Calculated properties

When a shorted capacitor of polar (Pca21) Hf0.5Zr0.5O2 (001) between Si-ended MoSi2(001) electrodes (8 cation planes thick, ordered alloy, tetragonal MoSi2 strained to fit the film, abrupt single-domain model, polarization counted from cubic fluorite, planes counted from the interface that the polarization points away from) is calculated with r²SCAN+rVV10 (remark: not checked against measurements), the out-of-plane polar cation-anion offset in cation plane 2 is 0.32 Å, the out-of-plane polar cation-anion offset in cation plane 3 is 0.33 Å, the out-of-plane polar cation-anion offset in cation plane 4 is 0.33 Å, the out-of-plane polar cation-anion offset in cation plane 5 is 0.33 Å, the out-of-plane polar cation-anion offset in cation plane 6 is 0.34 Å and the out-of-plane polar cation-anion offset in cation plane 7 is 0.35 Å.
When a shorted FeCAP made of (001)-oriented Pca21 Hf₀.₅Zr₀.₅O₂ and Ru(0001) electrodes (8 cation planes thick, ordered alloy, hcp Ru strained to fit the film, abrupt single-domain model, polarization counted from cubic fluorite, planes counted from the interface that the polarization points away from) is calculated with r²SCAN+rVV10 (remark: not checked against measurements; the electrode is strained by up to 5.9%), the out-of-plane polar cation-anion offset in cation plane 2 is 0.30 Å, the out-of-plane polar cation-anion offset in cation plane 3 is 0.31 Å, the out-of-plane polar cation-anion offset in cation plane 4 is 0.31 Å, the out-of-plane polar cation-anion offset in cation plane 5 is 0.31 Å, the out-of-plane polar cation-anion offset in cation plane 6 is 0.32 Å and the out-of-plane polar cation-anion offset in cation plane 7 is 0.34 Å.
We ran r²SCAN+rVV10 on a shorted FeCAP made of (001)-oriented Pca21 Hf₀.₅Zr₀.₅O₂ and W(110) electrodes (8 cation planes thick, ordered alloy, bcc W strained to fit the film, abrupt single-domain model, polarization counted from cubic fluorite, with 1/2 O removed and 1/2 F added for each outermost cation at its top interface, polarized toward the top interface, planes counted from the interface that the polarization points away from) (remark: not checked against measurements) and found that its out-of-plane polar cation-anion offset in cation plane 2 is 0.29 Å, its out-of-plane polar cation-anion offset in cation plane 3 is 0.30 Å, its out-of-plane polar cation-anion offset in cation plane 4 is 0.30 Å, its out-of-plane polar cation-anion offset in cation plane 5 is 0.31 Å, its out-of-plane polar cation-anion offset in cation plane 6 is 0.31 Å and its out-of-plane polar cation-anion offset in cation plane 7 is 0.31 Å.
We ran r²SCAN+rVV10 on a shorted FeCAP made of (001)-oriented Pca21 HfO₂ and Pd(111) electrodes (8 cation planes thick, fcc Pd strained to fit the film, abrupt single-domain model, polarization counted from cubic fluorite, planes counted from the interface that the polarization points away from) (remark: not checked against measurements; the electrode is strained by up to 5.3%; an electrode reconstructed) and found that its out-of-plane polar cation-anion offset in cation plane 2 is 0.31 Å, its out-of-plane polar cation-anion offset in cation plane 3 is 0.32 Å, its out-of-plane polar cation-anion offset in cation plane 4 is 0.32 Å, its out-of-plane polar cation-anion offset in cation plane 5 is 0.32 Å, its out-of-plane polar cation-anion offset in cation plane 6 is 0.33 Å and its out-of-plane polar cation-anion offset in cation plane 7 is 0.35 Å.
We ran r²SCAN+rVV10 on a short-circuited TiN(111)/Hf₀.₅Zr₀.₅O₂(001)/TiN(111) capacitor with a polar Pca2_1 film and Ti-terminated electrodes (8 cation planes thick, ordered alloy, rock-salt TiN strained to fit the film, abrupt single-domain model, polarization counted from cubic fluorite, polarized from bottom to top, with one O moved from the film's outermost layer into the electrode at the bottom interface, one per 79 Å², neutral cell, planes counted from the interface that the polarization points away from) (remark: not checked against measurements; an electrode reconstructed; the vacancy moved or changed its form; the defect is spread over several sites; the film became distorted at an interface) and found that its out-of-plane polar cation-anion offset in cation plane 2 is 0.25 Å, its out-of-plane polar cation-anion offset in cation plane 3 is 0.26 Å, its out-of-plane polar cation-anion offset in cation plane 4 is 0.26 Å, its out-of-plane polar cation-anion offset in cation plane 5 is 0.26 Å, its out-of-plane polar cation-anion offset in cation plane 6 is 0.26 Å and its out-of-plane polar cation-anion offset in cation plane 7 is 0.17 Å.
When a shorted FeCAP made of (001)-oriented Pca21 Hf₀.₅Zr₀.₅O₂ and Mo(110) electrodes (8 cation planes thick, ordered alloy, bcc Mo strained to fit the film, abrupt single-domain model, polarization counted from cubic fluorite, with 1/6 O removed for each outermost cation at its top interface, polarized away from the top interface, planes counted from the interface that the polarization points away from) is calculated with r²SCAN+rVV10 (remark: not checked against measurements), the out-of-plane polar cation-anion offset in cation plane 2 is 0.27 Å, the out-of-plane polar cation-anion offset in cation plane 3 is 0.28 Å, the out-of-plane polar cation-anion offset in cation plane 4 is 0.28 Å, the out-of-plane polar cation-anion offset in cation plane 5 is 0.28 Å, the out-of-plane polar cation-anion offset in cation plane 6 is 0.29 Å and the out-of-plane polar cation-anion offset in cation plane 7 is 0.28 Å.
When a shorted FeCAP made of (001)-oriented Pca21 HfO₂ and V(110) electrodes (8 cation planes thick, bcc V strained to fit the film, abrupt single-domain model, polarization counted from cubic fluorite, planes counted from the interface that the polarization points away from) is calculated with r²SCAN+rVV10 (remark: not checked against measurements), the out-of-plane polar cation-anion offset in cation plane 2 is 0.27 Å, the out-of-plane polar cation-anion offset in cation plane 3 is 0.27 Å, the out-of-plane polar cation-anion offset in cation plane 4 is 0.28 Å, the out-of-plane polar cation-anion offset in cation plane 5 is 0.28 Å, the out-of-plane polar cation-anion offset in cation plane 6 is 0.28 Å and the out-of-plane polar cation-anion offset in cation plane 7 is 0.27 Å.
We ran r²SCAN+rVV10 on a shorted capacitor of polar (Pca21) HfO2 (001) between Si-ended CoSi2(001) electrodes (8 cation planes thick, fluorite-type CoSi2 strained to fit the film, abrupt single-domain model, polarization counted from cubic fluorite, planes counted from the interface that the polarization points away from) (remark: not checked against measurements; the electrode is strained by up to 5.6%) and found that its out-of-plane polar cation-anion offset in cation plane 2 is 0.28 Å, its out-of-plane polar cation-anion offset in cation plane 3 is 0.29 Å, its out-of-plane polar cation-anion offset in cation plane 4 is 0.29 Å, its out-of-plane polar cation-anion offset in cation plane 5 is 0.29 Å, its out-of-plane polar cation-anion offset in cation plane 6 is 0.29 Å and its out-of-plane polar cation-anion offset in cation plane 7 is 0.28 Å.